## Se2S (C2), S vacancy
DD-RSH-CAM results
remark: From another starting structure this defect rearranged the whole cell, so a lower form exists, its energies are upper limits, and its levels may be wrong
transition level above valence band (+1/0): 0.68 eV
transition level below conduction band (+1/0): 1.58 eV
transition level above valence band (0/-1): 0.97 eV
transition level below conduction band (0/-1): 1.29 eV
transition level above valence band (-1/-2): 1.69 eV
transition level below conduction band (-1/-2): 0.57 eV

## scheelite GdVO4, (101) surface plane, Gd-terminated, with O beneath, from the bulk band edges
r2SCAN results
ionization energy: 6.05 eV

## TaCo3 (R-3m, #166), (0001) surface plane, Ta-terminated, with 3 Co beneath
r2SCAN results
tensile surface stress averaged over directions: 2.7 N/m

## benitoite-type KMgP3O9, O-site F, 12l Wyckoff site, x = 0.07, y = 0.41, z = 0.12
r²SCAN with HSE06 band edges results
transition level above valence band (+1/-1): 4.26 eV
transition level below conduction band (+1/-1): 2.75 eV

## ZrMnGe (Pnma, #62), (101) surface plane, ZrGe-terminated, with Zr beneath
r2SCAN results
moment within spheres of topmost atoms (Mn): 3.75 μB

## tetragonal rutile SnO2, (100) surface plane, O-terminated, with Sn beneath
r2SCAN results
outer atoms move out from slab middle (O): 0.14 Å

## La2NiPd3Ga2 (P3m1, #156), (10-11) surface plane, terminated by a half-occupied layer of Ga, with La beneath
r2SCAN results
work function: 3.09 eV

## Ba3Ce2(CO3)5F2 (C2/m), (001) surface, ending in F over Ba, from the bulk band edges
r²SCAN+U results
electron affinity: 1.34 eV

## Ga4SnSb2Se (I-42m, #121), (001) surface plane, terminated by a half-occupied layer of Ga, with SnSe beneath, from the bulk band edges
HSE06 results
ionization energy: 4.59 eV

## CaGa2S4 (Fddd, #70), (011) surface plane, S-terminated, with 3 S beneath, from the bulk band edges
r2SCAN results
electron affinity: 4.02 eV

## zircon-type HfSiO4, S–vacancy pair moving on the O sublattice, +2 charge state
CCSD(T) embedded in RPA+ results
remark: this method missed its lab check
migration barrier (in all three dimensions): 2.51 eV

## CoRu (Pmma, #51), single yttrium impurity atom
r2SCAN results
remark: it replaces Ru
heat of solution at saturation: 1.68 eV
change of volume: 10.7 Å³ per solute atom

## Cu2CdSnTe3S (Cm, #8), Sn-site Co, at the defect's most favorable μ limit
r²SCAN+rVV10 with HSE06 band edges results
remark: further charges may be stable
formation energy with Fermi level in mid gap: 1.08 eV

## Ca3WO6 (P21/c, #14), Ca-site Gd, crystallographic site 4e, x/a = 0.23, y/b = 0.06, z/c = 0.74
HSE06 results
remark: further charges may be stable
zero phonon line (hole capture at charge 0): 4.21 eV
relaxation energy (hole capture at charge 0): 1.07 eV
mean phonon energy (hole capture at charge 0): 83 meV
lower bound on the Huang Rhys factor (hole capture at charge 0): 12.9
classical barrier to nonradiative capture (hole capture at charge 0): 2.29 eV
emission peak if radiative (hole capture at charge 0): 3.14 eV

## Cs2Ge2Se5 (C2/c, #15), (110) surface plane, Cs-terminated, with Se and 2 Se beneath
r²SCAN+rVV10 results
surface energy: 0.25 J/m2

## Ca4Bi2O (I4/mmm), V on Ca's site, site 4c at 0 0.5 0, in the growth that favours it most
r²SCAN+rVV10 with HSE06 band edges results
formation energy with Fermi level at valence band top (charge +1): 0.42 eV
formation energy with Fermi level at valence band top (charge 0): 0.34 eV
formation energy with Fermi level at valence band top (charge -1): 1.87 eV

## majindeite (Mg2Mo3O8), Mg-site Cr, 2b site (1/3, 2/3, 0.44)
r²SCAN with HSE06 band edges results
remark: further charges may be stable
emission width at 300 K (hole capture at charge 0): 0.34 eV

## UO2(IO3)2 (P21/c, #14), (010) surface plane, O-terminated, with I beneath, from the bulk band edges
r2SCAN results
electron affinity: 5.44 eV

## orthorhombic SiSe2 (Ibam, #72), Se-site Br
DD-RSH-CAM results
transition level above valence band (+1/0): 2.00 eV
transition level below conduction band (+1/0): 1.48 eV
transition level above valence band (0/-1): 2.52 eV
transition level below conduction band (0/-1): 0.95 eV

## K2Au2SnS4 (P-1, #2), Au-on-K antisite defect, 2i position, fractional coordinates 0.21, 0.19, 0.58
r²SCAN+rVV10 with HSE06 band edges results
unpaired electrons (charge +1): 1
unpaired electrons (charge 0): 0.00
unpaired electrons (charge -2): 0.00

## ZnAs2 (P43212, #96), As-site Ge, 8b (0.17, 0.69, 0.45)
r²SCAN with HSE06 band edges results
remark: further charges may be stable
unpaired electrons (charge 0): 1
unpaired electrons (charge -1): 0.00

## As2Se3 (P-1), As vacancy, site 2i at 0.06 0.13 0.16
r²SCAN+rVV10 with HSE06 band edges results
remark: further charges may be stable; From another starting structure this defect rearranged the whole cell, so a lower form exists, its energies are upper limits, and its levels may be wrong
zero phonon line (electron capture at charge 0): 1.31 eV
relaxation energy (electron capture at charge 0): 0.43 eV
mean phonon energy (electron capture at charge 0): 12 meV
lower bound on the Huang Rhys factor (electron capture at charge 0): 34.9
classical barrier to nonradiative capture (electron capture at charge 0): 0.44 eV
emission peak if radiative (electron capture at charge 0): 0.87 eV

## GdSi (Pnma, #62), (100) surface plane, Gd-terminated, with Si beneath
r2SCAN results
work function: 2.60 eV

## ordered SrSe0.75S0.25 (P4/mmm, #123), S monovacancy, at the defect's most favorable μ limit
r²SCAN+rVV10 with HSE06 band edges results
remark: further charges may be stable
formation energy with Fermi level in mid gap: -0.67 eV